Calculated properties

(001)-oriented B20 CoSi surface (space group P2₁3), 6.6 Å thick film / r2SCAN / E_vac − EF 4.51 eV [observed: CoSi (P213): work function 4.87 eV (polycrystal)]
(001)-oriented rock-salt NiO surface, 8.2 Å thick film / PBE (remark: doubtful) / E_vac − EF 4.43 eV [observed: NiO (NaCl type, Fm-3m): work function 5.55 eV]
(100)-oriented Cu2Sb-type MnAlGe surface (space group P4/nmm), 3.8 Å thick film / PBE / E_vac − EF 4.46 eV
(11-20)-oriented C1 N1 Ta1 Ti1 surface (space group R3m), 6.1 Å thick film / r2SCAN / E_vac − EF 3.76 eV
(100)-oriented Ge1 Ni1 Pt1 Si1 surface (space group Pmn2₁), 5.3 Å thick film / PBE / E_vac − EF 4.65 eV
(110)-oriented Ag1 Cd1 Sb1 surface (space group F-43m), 9.3 Å thick film / PBEsol / E_vac − EF 4.40 eV
(010)-oriented C1 Ge1 Si1 surface (space group C2/m), 5.1 Å thick film / LDA / E_vac − EF 4.66 eV
(11-20)-oriented Li2 Pt1 surface (space group P6/mmm), 8.3 Å thick film / r2SCAN / E_vac − EF 3.38 eV
CrTiCN (space group P4/mmm), (110) surface, 8.3 Å film / PBE (remark: doubtful) / E_vac − EF 3.52 eV
(100)-oriented Ag3 In1 surface (space group C2/m), 10.1 Å thick film / optB88-vdW / E_vac − EF 4.19 eV
(010)-oriented orthorhombic InS surface, 5.3 Å thick film / LDA / E_vac − EF 4.74 eV
(010)-oriented Ir1 Ni1 Si2 surface (space group Pmc2₁), 12.0 Å thick film / PBE / E_vac − EF 4.65 eV